Formula & Symmetry & Theory & Energy separation to the next valence band of the same spin [eV] \\
\hline
RbRh(PO$_4$)$_2$ & C2/m & r2SCAN & 0.01 \\
CaMnGe & P4/nmm & r2SCAN & 0.00 \\
AcCuTeO$_6$ & P312 & r2SCAN & 0.00 \\
InAl4Te7 & Pmn21 & r2SCAN+rVV10 & 0.00 \\